First-principles data

Formula & Space group & Method & Result & experiment \\
\hline
K3PbCd2F9 & P-3m1 & r2SCAN shifted to the HSE06 gap & refractive index at long wavelengths 1.53; electronic permittivity 2.33; refractive index at 589 nm 1.55; birefringence at long wavelengths 0.016; birefringence at 589 nm 0.015; Abbe number 38 & - \\
Sr2AlV11O22 & Amm2 & r2SCAN+U shifted to the HSE06 gap & refractive index at long wavelengths 2.82; electronic permittivity 7.94; refractive index at 589 nm 2.21; birefringence at long wavelengths 0.357; birefringence at 589 nm 0.833; onset of direct absorption at 1 per μm 1.34 eV & - \\
CaSb2Te4 & R-3m & r2SCAN shifted to the HSE06 gap+SOC & refractive index at long wavelengths 4.35; electronic permittivity 19.0; refractive index at 589 nm 5.04; birefringence at long wavelengths 0.519; birefringence at 589 nm 0.306; onset of direct absorption at 1 per μm 0.66 eV & - \\
Rb2SiBr6 & Fm-3m & r2SCAN+rVV10 shifted to the HSE06 gap & refractive index at long wavelengths 1.87; electronic permittivity 3.49; refractive index at 589 nm 1.92; onset of direct absorption at 1 per μm 3.17 eV; computed onset above band gap 0.66 eV; onset of direct absorption at 10 per μm 6.35 eV & - \\
SrUCl6 & R-3 & r2SCAN+U shifted to the HSE06 gap & refractive index at long wavelengths 1.72; electronic permittivity 2.94; refractive index at 589 nm 1.74; birefringence at long wavelengths 0.003; birefringence at 589 nm 0.004; Abbe number 34 & - \\
elpasolite Cs2NaLaF6 & Fm-3m & r2SCAN shifted to the HSE06 gap & refractive index at long wavelengths 1.50; electronic permittivity 2.26; refractive index at 589 nm 1.51; Abbe number 83; onset of direct absorption at 1 per μm 9.17 eV; computed onset above band gap 0.39 eV & - \\
Cs2AgCmBr6 & Fm-3m & r2SCAN+rVV10 shifted to the HSE06 gap & refractive index at long wavelengths 1.80; electronic permittivity 3.22; refractive index at 589 nm 1.83; Abbe number 37; onset of direct absorption at 1 per μm 5.03 eV; computed onset above band gap 0.88 eV & - \\
Cs3SrNi2F9 & P-3m1 & r2SCAN+U shifted to the HSE06 gap & refractive index at long wavelengths 1.57; electronic permittivity 2.47; refractive index at 589 nm 1.58; birefringence at long wavelengths 0.001; birefringence at 589 nm 0.001; Abbe number 77 & - \\
RbK2Gd(AsO4)2 & P-3m1 & r2SCAN shifted to the HSE06 gap & refractive index at long wavelengths 1.68; electronic permittivity 2.81; refractive index at 589 nm 1.70; birefringence at long wavelengths 0.026; birefringence at 589 nm 0.027; Abbe number 53 & - \\
C4H6N2O7SSr & P-1 & r2SCAN+rVV10 shifted to the HSE06 gap & refractive index at long wavelengths 1.71; electronic permittivity 2.91; refractive index at 589 nm 1.74; birefringence at long wavelengths 0.255; birefringence at 589 nm 0.291; Abbe number 28 & - \\
ZrVF6 & Fm-3m & r2SCAN+U shifted to the HSE06 gap & refractive index at long wavelengths 1.52; electronic permittivity 2.32; refractive index at 589 nm 1.58; Abbe number 9.8; onset of direct absorption at 1 per μm 3.50 eV; computed onset above band gap 0.17 eV & - \\
Na5TlF6 & C2/m & r2SCAN shifted to the HSE06 gap & refractive index at long wavelengths 1.53; electronic permittivity 2.34; refractive index at 589 nm 1.55; birefringence at long wavelengths 0.002; birefringence at 589 nm 0.002; Abbe number 34 & - \\
GdScCl6 & C2 & r2SCAN+rVV10 shifted to the HSE06 gap & refractive index at long wavelengths 1.78; electronic permittivity 3.18; refractive index at 589 nm 1.82; birefringence at long wavelengths 0.038; birefringence at 589 nm 0.041; Abbe number 33 & - \\
K2NaNpBr6 & P21/c & r2SCAN+rVV10 shifted to the HSE06 gap & refractive index at long wavelengths 1.71; electronic permittivity 2.91; refractive index at 589 nm 1.73; birefringence at long wavelengths 0.019; birefringence at 589 nm 0.022; Abbe number 38 & - \\
Cs4AuIBr2 & P2/m & r2SCAN+rVV10 shifted to the HSE06 gap & refractive index at long wavelengths 1.77; electronic permittivity 3.12; refractive index at 589 nm 1.83; birefringence at long wavelengths 0.001; birefringence at 589 nm 0.003; Abbe number 17 & - \\
K2MgZnF6 & P4/mmm & r2SCAN shifted to the HSE06 gap & refractive index at long wavelengths 1.44; electronic permittivity 2.06; refractive index at 589 nm 1.44; birefringence at long wavelengths 0.004; birefringence at 589 nm 0.004; Abbe number 120 & - \\
rosiaite-type manganese(II) antimonate & - & r2SCAN+U shifted to the HSE06 gap & refractive index at long wavelengths 1.92; electronic permittivity 3.68; refractive index at 589 nm 1.96; birefringence at long wavelengths 0.072; birefringence at 589 nm 0.073; Abbe number 32 & - \\
Na2AgScCl6 & R3 & r2SCAN+rVV10 shifted to the HSE06 gap & refractive index at long wavelengths 1.77; electronic permittivity 3.14; refractive index at 589 nm 1.81; birefringence at long wavelengths 0.001; birefringence at 589 nm 0.002; Abbe number 30 & - \\
ordered SnSe0.5S1.5 & Pmn21 & r2SCAN+rVV10 shifted to the HSE06 gap & refractive index at long wavelengths 2.73; electronic permittivity 7.46; refractive index at 589 nm 3.02; birefringence at long wavelengths 0.122; birefringence at 589 nm 0.133; onset of direct absorption at 1 per μm 2.25 eV & - \\
UP2S6 & P42/m & r2SCAN+rVV10 shifted to the HSE06 gap & refractive index at long wavelengths 2.25; electronic permittivity 5.05; refractive index at 589 nm 2.35; birefringence at long wavelengths 0.175; birefringence at 589 nm 0.198; onset of direct absorption at 1 per μm 2.69 eV & - \\
BaYMnS4 & P-1 & r2SCAN shifted to the HSE06 gap & refractive index at long wavelengths 2.60; electronic permittivity 6.76; refractive index at 589 nm 3.04; birefringence at long wavelengths 0.331; birefringence at 589 nm 1.111; onset of direct absorption at 1 per μm 1.34 eV & - \\
K8As2Se & Immm & r2SCAN+rVV10 shifted to the HSE06 gap & refractive index at long wavelengths 2.31; electronic permittivity 5.35; refractive index at 589 nm 2.61; birefringence at long wavelengths 0.046; birefringence at 589 nm 0.332; onset of direct absorption at 1 per μm 1.28 eV & - \\
SrCa3(CO3)4 & R32 & r2SCAN shifted to the HSE06 gap & refractive index at long wavelengths 1.61; electronic permittivity 2.58; refractive index at 589 nm 1.62; birefringence at long wavelengths 0.152; birefringence at 589 nm 0.160; Abbe number 64 & - \\
Rb2PaS3 & C2/m & r2SCAN+rVV10 shifted to the HSE06 gap & refractive index at long wavelengths 2.02; electronic permittivity 4.10; refractive index at 589 nm 2.10; birefringence at long wavelengths 0.069; birefringence at 589 nm 0.079; onset of direct absorption at 1 per μm 2.75 eV & - \\
Tl2Al2O(PO4)2 & P-1 & r2SCAN shifted to the HSE06 gap & refractive index at long wavelengths 1.73; electronic permittivity 2.99; refractive index at 589 nm 1.76; birefringence at long wavelengths 0.038; birefringence at 589 nm 0.046; Abbe number 37 & - \\
SrBi4S7 & Cm & r2SCAN+rVV10 shifted to the HSE06 gap & refractive index at long wavelengths 3.14; electronic permittivity 9.84; refractive index at 589 nm 3.67; birefringence at long wavelengths 0.221; birefringence at 589 nm 0.380; onset of direct absorption at 1 per μm 2.21 eV & - \\
BaSr2F8 & Cm & r2SCAN shifted to the HSE06 gap & refractive index at long wavelengths 1.60; electronic permittivity 2.55; refractive index at 589 nm 1.65; birefringence at long wavelengths 0.201; birefringence at 589 nm 0.257; Abbe number 11 & - \\
ethylenediammonium tetrachlorocadmate & P21/c & r2SCAN+rVV10 shifted to the HSE06 gap & refractive index at long wavelengths 1.71; electronic permittivity 2.91; refractive index at 589 nm 1.73; birefringence at long wavelengths 0.019; birefringence at 589 nm 0.020; Abbe number 42 & - \\
NaAgCaF4 & Imma & r2SCAN shifted to the HSE06 gap & refractive index at long wavelengths 1.46; electronic permittivity 2.14; refractive index at 589 nm 1.47; birefringence at long wavelengths 0.005; birefringence at 589 nm 0.005; Abbe number 61 & - \\
Rb2GdYTe4 & P-3m1 & r2SCAN+rVV10 shifted to the HSE06 gap & refractive index at long wavelengths 2.47; electronic permittivity 6.12; refractive index at 589 nm 2.79; birefringence at long wavelengths 0.139; birefringence at 589 nm 0.288; onset of direct absorption at 1 per μm 2.49 eV & - \\
CsCl-type rubidium bromide & Pm-3m & r2SCAN+rVV10 shifted to the HSE06 gap & refractive index at long wavelengths 1.70; electronic permittivity 2.91; refractive index at 589 nm 1.73; Abbe number 39; onset of direct absorption at 1 per μm 5.58 eV; computed onset above band gap 0.18 eV & RbBr (Fm-3m): refractive index = 1.525 (at 10000 nm); RbBr (rock-salt, Fm-3m): electronic permittivity = 2.33 (square of optical refractive index) \\
V3(PO4)2 & P-1 & r2SCAN+U shifted to the HSE06 gap & refractive index at long wavelengths 1.77; electronic permittivity 3.14; refractive index at 589 nm 1.80; birefringence at long wavelengths 0.028; birefringence at 589 nm 0.029; Abbe number 41 & - \\